Computed values

r²SCAN+rVV10 predicts that Ta2Si(112)/Pd3Sn(111) has a work of separation (WoS) of 3.64 J/m^2, a smallest cross-interface atomic separation of 2.39 angstrom and a work function of Ta2Si minus that of Pd3Sn of -0.556 eV.
r²SCAN+rVV10 gives LaMg2(100)/RbHgF3(100), coincidence cell 2 a smallest cross-interface atomic separation of 1.84 angstrom.
r²SCAN+rVV10 predicts that SiO2(001) (P4_12_12)/rhombohedral InSe(0001) has a work of separation (WoS) of 0.645 J/m^2, a smallest cross-interface atomic separation of 2.09 angstrom and a dipole-induced potential shift at the interface of 2.40 eV.
r²SCAN+rVV10 with HSE06 band edges predicts that a film of NaBiO3(0001) on BaSnO3(100) has a VBO (NaBiO3 relative to BaSnO3) of -1.85 eV and a CBO (NaBiO3 relative to BaSnO3) of -1.80 eV.
r²SCAN+rVV10 gives Cu3Sn(021)/Ni2Si(101) a work of separation (WoS) of 2.78 J/m^2, a smallest cross-interface atomic separation of 2.31 angstrom and a work function of Cu3Sn minus that of Ni2Si of -0.454 eV.
r²SCAN+rVV10 gives HfS3(001)/AlAsO4(10-12), coincidence cell 2 a smallest cross-interface atomic separation of 1.55 angstrom.
r²SCAN+rVV10 predicts that cubic GeTe(100)/Pb2OClF(001), coincidence cell 2 has a work of separation (WoS) of 0.445 J/m^2, a smallest cross-interface atomic separation of 2.16 angstrom and a dipole-induced potential shift at the interface of 0.383 eV.
r²SCAN+rVV10 predicts that P63/mmc AuSn(10-10) on I4/mmm Sr2TiO4(110) (remark: this method failed a lab check: work of separation) has a work of separation (WoS) of 0.568 J/m^2.
r²SCAN+rVV10 gives P6/mmm LaCu2(0001) on Cmcm LaRh(001), fit 4 a work of separation (WoS) of 2.62 J/m^2, a smallest cross-interface atomic separation of 2.42 angstrom and a work function of LaCu2 minus that of LaRh of 1.24 eV.
r²SCAN+rVV10 gives Ti(10-10)/LaCuOSe(101) (remark: this method failed a lab check: work of separation) a work of separation (WoS) of 2.45 J/m^2.
r2SCAN meta-GGA gives the Cu(W) solid solution a SFE slope dγ_SF/dc of -0.229 mJ/m² per at.%, a solute-free stacking fault energy of 51.1 mJ/m² and a volume change per dissolved impurity atom of 5.81 Å³.
r²SCAN+rVV10 with HSE06 band edges gives a film of Ba2NF(0001) on Nd2O3(01-11), coincidence cell 2 (remark: 4f levels left out) a VBO (Ba2NF relative to Nd2O3) of 2.47 eV and a CBO (Ba2NF relative to Nd2O3) of -0.968 eV.
r²SCAN+rVV10 with HSE06 band edges predicts that a film of MoO3(100) on BaB2Se6(001) has a VBO (MoO3 relative to BaB2Se6) of -2.64 eV and a CBO (MoO3 relative to BaB2Se6) of -2.03 eV.
r²SCAN+rVV10 predicts that NbRh3(100)/BaTe(100) has a smallest cross-interface atomic separation of 2.69 angstrom and a dipole-induced potential shift at the interface of 1.63 eV.
r²SCAN+rVV10 predicts that Cmcm MgTi2O5(001) on R-3 MgTiO3(10-14), fit 3 has a work of separation (WoS) of 1.04 J/m^2, a smallest cross-interface atomic separation of 1.92 angstrom and a dipole-induced potential shift at the interface of -1.27 eV.
r²SCAN+rVV10 predicts that I4/mmm Sr3Ti2O7(001) on Imma Zn2SnO4(001) [spinel (100)] has a work of separation (WoS) of 1.43 J/m^2, a smallest cross-interface atomic separation of 1.94 angstrom and a dipole-induced potential shift at the interface of -2.12 eV.
r²SCAN+rVV10 predicts that TiN(100)/AgGaSe2(101) (remark: this method failed a lab check: work of separation) has a work of separation (WoS) of 0.783 J/m^2.
r²SCAN+rVV10 gives Cmcm Zr3AlN(001) on I-42m Cu2ZnSiTe4(001) (remark: this method failed a lab check: work of separation) a work of separation (WoS) of 1.95 J/m^2.
r2SCAN meta-GGA predicts that Dy2FeGa6 (space group #225) (remark: the crystal is unstable) has an energy released on reaction with solid magnesium of 0.56 eV per Mg atom.
r²SCAN+rVV10 gives BiOF(001)/GaAs(100) a work of separation (WoS) of 0.363 J/m^2, a smallest cross-interface atomic separation of 2.14 angstrom and a dipole-induced potential shift at the interface of -1.10 eV.
r²SCAN+rVV10 gives Nb3B4(001)/MgPSe3(0001) (remark: this method failed a lab check: work of separation) a work of separation (WoS) of 2.76 J/m^2.
r2SCAN meta-GGA predicts that a Ca6TiO8(311) slab (space group #225) has a specific surface energy of 1.4 J/m^2.
r²SCAN with HSE06 band edges gives a-ZrO2 covered by Sn3Re (remark: a learned potential made the glass; doubtful) a p-SBH of 3.61 eV.
r²SCAN+rVV10 with HSE06 band edges predicts that the CoSi2(111)/Ba3P4(010) interface (remark: this method failed a lab check: a barrier's change between two metals on one substrate) has an n-SBH of 0.666 eV and a p-SBH of 0.404 eV.